DFT results

the reaction H2* + F* → HF* + H* on Al/Rh-terminated RhAl(110) precovered with 9.9 F per nm², 1.01 nm² cell by optB88-vdW//rev-vdW-DF2 (remark: the same calculation in rev-vdW-DF2 missed its lab check on clean surfaces' barriers; the surface itself rearranges; it may split as it lands; the layer rearranges into a lower form than its reference; the layer has a lower arrangement that the search missed; the barrier may be too high, as the path starts above the reactants' lowest state; the search may have missed a lower arrangement of the layer; may include a further rebuilding of the surface; only an estimate, as no saddle converged) => ΔE‡ from the separately adsorbed reactants 1.30 eV
surface reaction MoOCl₄(ads) + Al(ads) → MoOCl₃(ads) + AlCl(ads) on Mo(321) bearing 5.4 preadsorbed Al per nm², 1.11 nm² cell by rev-vdW-DF2 (remark: this method missed its lab check on clean surfaces' barriers; an adsorbed state may be short-lived; it may split as it lands; only an estimate, as no saddle converged) => ΔE‡ from the separately adsorbed reactants 0.45 eV
surface reaction Rh(CH₂CHCH₂)(CO)₂(ads) + O(ads) → Rh(CO)₂(ads) + CH₂CHCH₂O(ads) on Rh(111) bearing 7.9 preadsorbed O per nm², 1.01 nm² cell by optB88-vdW//rev-vdW-DF2 (remark: the same calculation in rev-vdW-DF2 missed its lab check on clean surfaces' barriers; the layer rearranges into a higher form than its reference, and a lower one may exist; the barrier may be too high, as the path starts above the reactants' lowest state; the search may have missed a lower arrangement of the layer; the barrier may be too low, as DFT didn't follow the whole path; DFT didn't follow the whole path) => ΔE‡ from the separately adsorbed reactants 2.13 eV
the reaction H2O2* + Cl* → OOH* + HCl* on Ir(111) precovered with 7.8 Cl per nm², 1.03 nm² cell by rev-vdW-DF2 (remark: this method missed its lab check on clean surfaces' barriers; the layer rearranges into a higher form than its reference, and a lower one may exist; the barrier may be too high, as the path starts above the reactants' lowest state; the saddle has no imaginary mode on a rigid slab; the search may have missed a lower arrangement of the layer; the saddle is mainly another motion than the bond's breaking; a reactant or product has no intact minimum) => ΔE‡ from the separately adsorbed reactants 1.12 eV
MoF₆* + H* → MoF₅* + HF* at the Si-terminated (110) facet of Mo₃Si with 14.8 H per nm² already preadsorbed, 1.35 nm² cell by RPBE//rev-vdW-DF2 (remark: the layer rearranges into a higher form than its reference, and a lower one may exist) => ΔE‡ from the separately adsorbed reactants 2.09 eV, transition-state energy relative to that on the clean surface, both referenced to the gas phase 0.47 eV
the reaction CH3OH* + O* → CH3O* + OH* on Ru(0001) precovered with 9.8 O per nm², 1.02 nm² cell by RPBE//rev-vdW-DF2 => ΔE‡ from the separately adsorbed reactants 0.50 eV, reverse E_a relative to isolated adsorbed products 0.14 eV, transition-state energy relative to that on the clean surface, both referenced to the gas phase 0.66 eV
the reaction Al(CH3)3Cl* + ZrCl3* → Al(CH3)2Cl* + Zr(CH3)Cl3* on Al-terminated D023-ZrAl3(110) by optB88-vdW//rev-vdW-DF2 (remark: the same calculation in rev-vdW-DF2 missed its lab check; the path's real top is probably higher; only an estimate, as no saddle converged) => ΔE‡ from the separately adsorbed reactants 0.13 eV
the reaction Cu(P(CH3)3)(acac)* + H* → Cu(P(CH3)3)* + Hacac* on Al/Cu-terminated η2-CuAl(001) (axes b < c < a), Hacac: acetylacetone (enol), acac: acetylacetonate by RPBE//rev-vdW-DF2 (remark: the path's real top is probably higher; only an estimate, as no saddle converged) => ΔE‡ from the separately adsorbed reactants 1.47 eV
reaction Cu(P(CH3)3)(Cp)* + H* → Cu(P(CH3)3)* + CpH* on Al-terminated θ-CuAl2(001) precovered with 16.4 H per nm², 1.83 nm² cell by rev-vdW-DF2 (remark: this method missed its lab check on clean surfaces' barriers; the surface itself rearranges; the layer rearranges into a higher form than its reference, and a lower one may exist; the barrier may be too high, as the path starts above the reactants' lowest state; may include a further rebuilding of the surface; DFT didn't follow the whole path) => ΔE‡ from the separately adsorbed reactants 0.84 eV
reaction Ni(dmap)2* + H* → Ni(dmap)* + Hdmap* on Al-terminated Ni2Al3(10-11), Hdmap: 1-dimethylamino-2-propanol, dmap: 1-dimethylamino-2-propoxide by optB88-vdW//rev-vdW-DF2 (remark: the same calculation in rev-vdW-DF2 missed its lab check; the barrier may be far too high, as the path may not begin at the reactant's lowest pose; an earlier saddle may be higher) => ΔE‡ from the separately adsorbed reactants 1.97 eV
reaction Ni(Me-amd)2* + O* → Ni(Me-amd)* + CH3NC(CH3)(O)NCH3* on Ni(111), Me-amd: N,N'-dimethylacetamidinate by optB88-vdW//rev-vdW-DF2 (remark: the same calculation in rev-vdW-DF2 missed its lab check; only an estimate, as no saddle converged) => ΔE‡ from the separately adsorbed reactants 2.68 eV
surface reaction BH₃(ads) + Br(ads) → BH₂(ads) + HBr(ads) on W(110) by optB88-vdW//rev-vdW-DF2 (remark: the same calculation in rev-vdW-DF2 missed its lab check; a lower path, on which other bonds change too, may exist) => ΔE‡ from the separately adsorbed reactants 2.67 eV